Calculated properties

PBEsol run on intermetallic HfRh2Co (#123), neutral Hf-on-Co antisite (HfCo), 32-atom cell, μ_i = μ_i(pure element) (remark: doubtful: it relaxed to a cell whose proportions differ from the given one's by over 8%) finished: formation energy = -0.50 eV
HLE17 run on intermetallic Zn4Al3 (0001) (#176), 4.6 Å thin film finished: E_vac − E_F = 4.72 eV
sX-LDA run on InSbO3, Hg atom occupying an In lattice site (HgIn) in a sheet, 1 of 6 replaced (remark: doubtful: a hybrid seldom loses a moment, so this one has probably kept a false state from its start) finished: calculated largest gap near E_F = 3.791 eV, calculated energy of the lowest unoccupied state relative to the highest occupied state = 0.000 eV, total spin moment m_s of the cell = 0.000 Bohr magnetons, maximum spin magnetic moment on a single atom = 0.000 Bohr magnetons
PBEsol+D3(BJ) run on magnesium aluminum selenide (MgAl2Se4) (#82), neutral Mg vacancy (VMg), 35 atoms/cell finished: total spin moment m_s of the cell = 2 Bohr magnetons, maximum spin magnetic moment on a single atom = 0.222 Bohr magnetons
MS0 run on intermetallic VIrCoAl (#216) finished: DOS within ~0.2 eV of E_F = 0.226 states/eV per atom, average Fermi velocity = 1.403 10⁵ m/s, spin polarization near the Fermi level = 98.44 %, maximum spin magnetic moment on a single atom = 1.555 Bohr magnetons
r2SCAN run on intermetallic TaNbCo4 (#187), neutral Ta vacancy (VTa), 36 atoms/cell finished: DOS within ~0.4 eV of E_F = 1.125 states/eV per atom, spin polarization near the Fermi level = -20.00 %, total spin moment m_s of the cell = 41.29 Bohr magnetons, maximum spin magnetic moment on a single atom = 1.786 Bohr magnetons
MACE-MPA-0 (machine-learned potential) run on hafnium tantalum titanium silicide (HfTa4Ti3Si4) (#38) finished: bulk modulus K = 180 GPa
HSE06 run on cesium antimonide (Cs2Sb) (#62) finished: calculated E_gap = 0.76 eV
HSE12s run on strontium nickel fluoride (SrNi2F6) (#162), Pt atom occupying a Ni lattice site (PtNi), 1 of 6 replaced finished: calculated largest gap near E_F = 4.712 eV, calculated energy of the lowest unoccupied state relative to the highest occupied state = 4.712 eV, total spin moment m_s of the cell = 12 Bohr magnetons, maximum spin magnetic moment on a single atom = 1.836 Bohr magnetons
BEEF-vdW run on Rh2Ga5 (C2/c) (remark: doubtful: it includes the strain energy of another functional's geometry) finished: E_form = -0.42 eV per atom
r2SCAN run on UIrSi3 (I4mm), (100) surface, 4.1 Å film finished: total magnetic moment per atom = 0.50 Bohr magnetons per atom
HSE06 run on manganese palladium phosphide (MnPdP) (#129), neutral Pd vacancy (VPd), 24-atom cell, μ_i = μ_i(pure element) (remark: doubtful: it includes the strain energy of another functional's geometry) finished: formation energy = 1.24 eV